Simulation summary

* AuIn2 (Fm-3m): revPBE density of states within about 0.2 eV of the Fermi level 0.354 states/eV per atom, mean Fermi velocity 11.83 10⁵ m/s